Q: What does r2SCAN+rVV10 give for rhombohedral K$_3$La$_3$HfSe$_8$ (No. 166)?
A: The electron effective mass is 0.68 electron masses.

Task: estimate the r2SCAN+rVV10 result for monoclinic AgSBr (No. 12).
Answer: formation energy -0.24 eV per atom

Task: estimate the DFT-r2SCAN result for trigonal BaBiTeO$_6$ (No. 149).
Answer: calculated band gap 0.00 eV

Task: estimate the r2SCAN+U shifted to the HSE06 gap result for monoclinic Ca$_{12}$Co$_7$FeO$_{24}$ (No. 3).
Answer: refractive index at 589 nm (along b) 2.12, refractive index at 589 nm (at 34° from a) 2.12 and refractive index at 589 nm (at 37° from c) 2.42

Q: What does DFT-r2SCAN give for Sr3Cu2Sn7 (Cmmm)?
A: The formation energy is -0.42 eV per atom.

Q: What does r2SCAN+rVV10 give for triclinic C$_{10}$H$_{12}$F$_6$NO$_2$P (No. 2)?
A: The energy above hull is 132 meV/atom, the cohesive energy is 4.74 eV/atom and the density is 1.84 g/cm³.

Task: estimate the DFT-r2SCAN result for cubic NaY$_3$F$_{10}$ (No. 225).
Answer: electrons per atom (filled shells, Y 4d) 1.0, band centre from the valence band top (filled shells, Y 4d) -2.23 eV, electrons per atom (filled shells, F 2p) 5.6 and band centre from the valence band top (filled shells, F 2p) -1.41 eV

Q: What does DFT-r2SCAN give for TiRhSn (Cm)?
A: The bulk modulus is 139 GPa.

Task: estimate the r2SCAN+rVV10 result for La4GeAs2 (I-42d).
Answer: absorption of a small sphere in water (400 to 700 nm) 14 μm²/μm³ and absorption of a small sphere in water (700 to 1350 nm) 6.9 μm²/μm³

Q: What does DFT-r2SCAN give for ScHfPd4Si2 (Amm2)?
A: The absorption of a small sphere in water (400 to 700 nm) is 14 μm²/μm³ and the absorption of a small sphere in water (700 to 1350 nm) is 5.5 μm²/μm³.

Task: estimate the DFT-r2SCAN result for 193Ir Mössbauer spectroscopy of orthorhombic LaSc$_2$NiIr$_2$Sn$_3$ (No. 38).
Answer: isomer shift against Ir metal (Ir) 0.80 mm/s

Task: estimate the DFT-r2SCAN result for hexagonal YPbH (No. 187).
Answer: formation energy -0.66 eV per atom

Q: What does DFT-r2SCAN give for orthorhombic Mg$_3$Ni$_4$Ge$_4$ (No. 71)?
A: The states at the Fermi level is 0.40 per eV per atom.

Q: What does DFT-r2SCAN give for ZrFeCoSi2 (I-4m2)?
A: The plasma frequency is 4.02 eV, the rms Fermi velocity is 4.08 ×10⁵ m/s, the resistivity times mean free path is 13.8 ×10⁻¹⁶ Ω m², the lowest plasma frequency is 3.50 eV, the highest plasma frequency is 4.90 eV and the resistivity times mean free path along best axis is 10.4 ×10⁻¹⁶ Ω m².

Task: estimate the DFT-r2SCAN result for tetragonal NiCu$_2$Au (No. 139).
Answer: unscreened plasma energy of free electrons 6.26 eV, plasmonic quality −ε1/ε2 at 633 nm 0.46, sunlight absorbed by an opaque piece 33 %, daylight through a 10 nm film 23 %, width of hyperbolic range 0.00 eV and mean interband ε2 from 800 to 2500 nm 28

Task: estimate the DFT-HSE06 result for monoclinic LiBiSn$_2$Se$_4$ (No. 10).
Answer: calculated band gap 0.00 eV

Q: What does DFT-r2SCAN give for monoclinic Sc$_6$Ge$_2$SbSe$_3$ (No. 12)?
A: The states at Fermi level with spin-orbit coupling is 0.21 per eV per atom.

Q: What does DFT-r2SCAN give for tetragonal BaAgGaSn$_2$ (No. 119)?
A: The unscreened plasma energy of free electrons is 3.25 eV, the least unscreened plasma energy over polarisations is 2.75 eV, the lowest plasmon is 11.37 eV, the sunlight absorbed by an opaque piece is 42 %, the daylight through a 10 nm film is 19 % and the width of hyperbolic range is 0.00 eV.

Task: estimate the DFT-r2SCAN result for tetragonal HfZrRh$_6$ (No. 123).
Answer: nearest neighbours (Hf–Rh) 2.76 Å, nearest neighbours (Rh–Rh) 2.76 Å and nearest neighbours (Zr–Rh) 2.77 Å

Task: estimate the DFT-r2SCAN result for orthorhombic Y$_2$CoSn$_6$ (No. 65).
Answer: resistivity times mean free path along worst axis 40.6 ×10⁻¹⁶ Ω m²

Q: What does DFT-r2SCAN give for Y3MgN (Pm-3m)?
A: The elastic constant (C11) is 137 GPa, the elastic constant (C12) is 45.1 GPa and the elastic constant (C44) is 59.5 GPa.

Q: What does r2SCAN+rVV10 give for TaF5 (C2/m)?
A: The bulk modulus is 20 GPa.

Q: What does r2SCAN shifted to the HSE06 gap give for rhombohedral Ba$_3$LaRhO$_6$ (No. 167)?
A: The refractive index at long wavelengths is 2.11, the electronic permittivity is 4.46, the refractive index at 589 nm is 2.17, the birefringence at long wavelengths is 0.087, the birefringence at 589 nm is 0.097 and the Abbe number is 25.

Task: estimate the DFT-r2SCAN result for Ni3RhGa4 (R3).
Answer: unscreened plasma energy of free electrons 4.07 eV, least unscreened plasma energy over polarisations 3.93 eV, lowest plasmon 17.83 eV, sunlight absorbed by an opaque piece 46 %, daylight through a 10 nm film 24 % and width of hyperbolic range 0.00 eV